{"formula": "(101)-oriented alpha-cristobalite SiO2 with 4.9 Q3 Si-OH surface sites per nm²", "case": "gain peak (mostly the antisymmetric deformation of CH3 bonded to Hf) in the infrared difference spectrum (after less before, reacting groups only, field normal to the surface, 20 cm-1 line width) of the step O-H* + Hf(MeCp)2Me(OMe) → O-Hf(MeCp)2Me* + MeOH, 1.6 nm² surface cell", "xc": "r²SCAN+rVV10", "remark": "not checked against measurements; the product may have lower forms", "integrated absorption intensity A gained per cell, as for one IR line of equal height [km/mol]": 3.6}
{"formula": "adsorbate-free α-Al2O3(0001)", "case": "gain peak (mostly the symmetric C-H stretch of CH3 bonded to Si) in the infrared difference spectrum (after less before, reacting groups only, field normal to the surface, 20 cm-1 line width) of the step SiMe3Cl → SiMe3* + Cl*, 1.4 nm² surface cell", "xc": "r²SCAN+rVV10", "remark": "not checked against measurements; other bonds also changed, which the equation doesn't show; the product may have lower forms", "integrated absorption intensity A gained per cell, as for one IR line of equal height [km/mol]": 4.4}
{"formula": "bare m-HfO2(-111)", "case": "gain peak (mostly the rock of CH3 bonded to N; the higher in wavenumber of 2 such) in the infrared difference spectrum (after less before, reacting groups only, field normal to the surface, 20 cm-1 line width) of the step SiMe2(NMe2)2 → SiMe2(NMe2)* + NMe2*, 1.3 nm² surface cell", "xc": "r²SCAN+rVV10", "remark": "not checked against measurements; the product may have lower forms", "integrated absorption intensity A gained per cell, as for one IR line of equal height [km/mol]": 25}
{"formula": "Ge(111), with one H on each top Ge atom", "case": "gain peak (mostly the Ge-H stretch of GeH bonded to three Ge) in the infrared difference spectrum (after less before, reacting groups only, field normal to the surface, 20 cm-1 line width) of the step Ge-H* + MoO2Cl2 → Ge-MoO2Cl* + HCl, 1.2 nm² cell", "xc": "r²SCAN+rVV10", "remark": "not checked against measurements; the product may have lower forms", "integrated absorption intensity A gained per cell, as for one IR line of equal height [km/mol]": 29}
{"formula": "Ru(0001) + 1/4 ML O (hcp hollows, 2×2)", "case": "gain peak (mostly the rock of CH3 bonded to N; the 3rd highest in wavenumber of 3 such) in the infrared difference spectrum (after less before, reacting groups only, field normal to the surface, 20 cm-1 line width) of the step Ti(NMe2)4 → Ti(NMe2)3* + NMe2*, 1.0 nm² surface cell", "xc": "r²SCAN+rVV10", "remark": "not checked against measurements; the product may have lower forms", "integrated absorption intensity A gained per cell, as for one IR line of equal height [km/mol]": 3.0}
{"formula": "pristine (0001) face of beta-Si3N4", "case": "gain peak (mostly the C-C stretch of CH3 bonded to C) in the infrared difference spectrum (after less before, reacting groups only, field normal to the surface, 20 cm-1 line width) of the step Hf(NEtMe)4 → Hf(NEtMe)3* + NEtMe*, 1.5 nm² surface cell", "xc": "r²SCAN+rVV10", "remark": "not checked against measurements; the product may have lower forms", "integrated absorption intensity A gained per cell, as for one IR line of equal height [km/mol]": 15}
{"formula": "Si(110) covered with hydrogen except at the reacting site", "case": "gain peak (mostly the Si-H stretch of SiH bonded to three Si; the higher in wavenumber of 2 such) in the infrared difference spectrum (after less before, reacting groups only, field normal to the surface, 20 cm-1 line width) of the step BH3(g) → BH2* + H* (at two bonded surface atoms (bare Si and bare Si)), 1.3 nm² surface cell", "xc": "r²SCAN+rVV10", "remark": "not checked against measurements; the product may have lower forms", "integrated absorption intensity A gained per cell, as for one IR line of equal height [km/mol]": 7.0}